According to DFT (r2SCAN), Ga₃VHf₄ (space group I4/mcm, No. 140) has a lattice parameter a of 10.50 Å, a c of 5.225 Å, a density ρ of 11.24 g/cm3, a mean nearest-neighbor separation of 2.708 Å and a shortest interatomic contact of 2.612 Å. At the DFT (r2SCAN) level, In substituting for Al (7-fold site) in Sr3Au2Al7 (space group C2/m) (1 in 21) shows a lattice parameter a of 10.11 Å, a b lattice parameter of 5.794 Å, a c of 9.615 Å, a doped-site bond distance d_avg, averaged over the 7 nearest neighbours of 2.943 Å and a relative change in volume per atom of 1.021 %. According to DFT (r2SCAN), Ni23AsSi8 (space group P4/mmm) has a lattice parameter a of 7.013 Å and a c of 6.881 Å. At the r2SCAN+D3(BJ) level, a Cu dopant on a Si site (Cu_Si) in CdI2-type SiS₂ (1 out of 9) shows a lattice parameter a of 3.271 Å, a c of 5.791 Å, a doped-site bond distance d_avg, averaged over the 6 nearest neighbours of 2.347 Å and a relative change in volume per atom of -0.868 %. At the DFT-PBEsol level, a (001) slab of W₈Ta₂Ti (ca. 14 Å thick, in the ordered crystal's own setting) shows a lattice parameter a of 3.161 Å, a b lattice parameter of 16.17 Å, a mean nearest-neighbor separation of 2.676 Å and a separation of the outermost nuclei along the surface normal of 12.57 Å. According to DFT (r2SCAN), Rb₂SeF₄Br₂ (space group I4/mmm, No. 139) has a lattice parameter a of 7.191 Å and a c of 9.037 Å. At the r2SCAN+rVV10 level, TcAg₂I₆ (space group R3̄, No. 148) shows a lattice parameter a of 7.255 Å and a c of 18.73 Å. According to hybrid DFT (HSE06), Zr₂N₂O (space group C2/m, No. 12) has a lattice parameter a of 10.68 Å, a b lattice parameter of 4.212 Å, a c of 6.957 Å, a density ρ of 5.381 g/cm3, a mean nearest-neighbor separation of 2.087 Å and an angle β between the conventional lattice vectors a and c of 116.8 deg.